Gd₂OS₂ (Pnma, orthorhombic) | r2SCAN | enthalpy of formation: -2.88 eV atom⁻¹
Ni₂In₉ (P6/mmm, hexagonal) | r2SCAN+rVV10 | enthalpy of formation: -0.07 eV atom⁻¹
Ca2Ni2Zn (Immm) | r2SCAN+rVV10 | enthalpy of formation: -0.18 eV atom⁻¹
Sm₃GaO₆ (Cmc2₁, orthorhombic) | r2SCAN | enthalpy of formation: -3.37 eV atom⁻¹
Ru (Fm-3m) | r2SCAN | enthalpy of formation: 0.12 eV atom⁻¹
PtPb2 (I4/mcm) | r2SCAN | enthalpy of formation: -0.17 eV atom⁻¹
Mg₂Rh₃Al (Cmmm, orthorhombic) | r2SCAN | enthalpy of formation: -0.75 eV atom⁻¹
K6Na3AlSb4 (P63/mmc) | r2SCAN+rVV10 | enthalpy of formation: -0.60 eV atom⁻¹
Gd₃RuO₇ (Cmcm, orthorhombic) | r2SCAN+rVV10 | enthalpy of formation: -3.02 eV atom⁻¹
Mg₄Mn₅Te₃O₁₈ (P1̄, triclinic) | r2SCAN+U | enthalpy of formation: -2.07 eV atom⁻¹
Bi₄GeS₇ (P3̄m1, trigonal) | r2SCAN+rVV10 | enthalpy of formation: -0.37 eV atom⁻¹
La3BiS6 (R-3) | r2SCAN | enthalpy of formation: -1.95 eV atom⁻¹
neodymium(III) tungstate (Nd₂W₃O₁₂) (C2/c, monoclinic) | r2SCAN | enthalpy of formation: -2.84 eV atom⁻¹ [experiment: formation enthalpy = -4580.6 kJ/mol]
Bi4Te5S (Cm) | r2SCAN+D4 | enthalpy of formation: -0.28 eV atom⁻¹
NiZnGa₄ (I4/mcm, tetragonal) | PBEsol | enthalpy of formation: -0.20 eV atom⁻¹
Ti₃SnO₈ (Immm, orthorhombic) | r2SCAN+U | enthalpy of formation: -2.94 eV atom⁻¹
Li₂Pd₂H (P4/mmm, tetragonal) | PBEsol | enthalpy of formation: -0.41 eV atom⁻¹
TiV₂O₇ (Pa3̄, cubic) | r2SCAN | enthalpy of formation: -2.75 eV atom⁻¹
MgZr₃Pd₁₂ (P4/mmm, tetragonal) | r2SCAN | enthalpy of formation: -0.78 eV atom⁻¹
U(C₂O₄)₂·2H₂O (C2/c, monoclinic) | r2SCAN+rVV10 | enthalpy of formation: -1.53 eV atom⁻¹
Ti₄NiAg (P4/mmm, tetragonal), non-spin-polarized | r2SCAN | enthalpy of formation: -0.16 eV atom⁻¹
MgCo₄B₄ (P4₂/nmc, tetragonal) | r2SCAN | enthalpy of formation: -0.21 eV atom⁻¹
ordered Sc₀.₅Ga₀.₅N (Pmc2₁, orthorhombic) | r2SCAN | enthalpy of formation: -1.22 eV atom⁻¹
Sc8Ti9PtB36 (R-3m) | r2SCAN | enthalpy of formation: -0.94 eV atom⁻¹